Computed values

formula	case	method	remark	result
aqueous cleavage of the Si-Si bond of Si(OSiH3)(SiH3)(OH)-SiH3 (a cluster model of silicon with oxygen) by OH⁻	3 additional explicit water molecules, 1 M etchant, associative mechanism	B3LYP-D4/C-PCM	this method missed its lab check	Gibbs energy rise at 25 °C (between the two points that set ωB97M-V's barrier) 57.9 kJ/mol
the 180° domain wall on (10-10) in wurtzite Al0.741Mg0.130Hf0.130N	the zigzag inversion boundary IDB*, one random arrangement of 216 sites	PBEsol on r2SCAN+rVV10 geometries	not checked against measurements	wall energy 166 mJ/m²; mean barrier for the wall to move one step, held flat 315 mJ/m²
wurtzite AlN	H-Ti pair (H(i)–Ti(Al)), most stable geometry for each charge state	HSE	not checked against measurements	lowest principal value of the elastic dipole (positive if it expands the crystal) (charge 0) 6.3 eV; middle principal value of the elastic dipole (positive if it expands the crystal) (charge 0) 7.4 eV; highest principal value of the elastic dipole (positive if it expands the crystal) (charge 0) 7.9 eV
gas-phase reaction TiH4 + NH3 → TiH3(NH2) + H2	-	transition-state theory on ωB97M(2)//PBE0-D3(BJ)	not checked against measurements; the reactants first form a complex; the barrier from the reactants' complex may be much higher	log10 of the rate per molecule in s⁻¹ under 100 Pa of the co-reactant (400 °C) 6.7
polar Pca2₁ phase of ZrO2 with 3.12 cat.% Sr and compensating vacancies on 1.56% of O sites	(111) thin film under -2% biaxial strain, one quasirandom Zr31SrO63 supercell	r2SCAN+rVV10	-	effective coordination number of Sr 6.3; mean bond length of Sr 2.430 Å; effective coordination number of Zr 6.7; mean bond length of Zr 2.130 Å; effective coordination number of O 3.4; mean bond length of O 2.131 Å
a stack of monoclinic HfO2(010) between Mo(110) electrodes	interface 2	LAK	one small model of the interface; the same calculation in HSE06 failed its lab check on electron barriers	hole barrier from the Fermi level to the oxide's VBM 3.53 eV
gas-phase dissociative electron attachment e⁻ + GeMe2(NH2) → GeMe2 + NH2⁻	-	PBE0-D3(BJ)//ωB97X-D3(BJ)	not checked against measurements; a structure keeps a stray imaginary mode	thermochemical threshold energy at 0 K 2.03 eV
hydroxylated α-quartz SiO2(0001) with 9.7 geminal silanols per nm²	etch step (*O)2SiF(OH) + H2O(g) → (*O)SiF(OH)2 + *OH (H2O breaking the Si-O back bond), surface area of 1.44 nm² per cell	transition-state theory on ωB97M-V//r2SCAN+rVV10	r2SCAN+rVV10 missed its lab check on barriers; a higher saddle may lie on the way	log10 of the rate of crossing the barrier in s⁻¹ (from the gas at 1 Torr, per free site, 25 °C) -16.5; log10 of the rate of crossing the barrier in s⁻¹ (from the gas at 1 Torr, per free site, 250 °C) -8.7; log10 of the rate of crossing the barrier in s⁻¹ (from the gas at 1 Torr, per free site, 600 °C) -4.3; log10 of the rate constant of crossing the barrier in s⁻¹ (from the adsorbed state, 25 °C) -13.8; log10 of the rate constant of crossing the barrier in s⁻¹ (from the adsorbed state, 250 °C) -2.9; log10 of the rate constant of crossing the barrier in s⁻¹ (from the adsorbed state, 600 °C) 3.0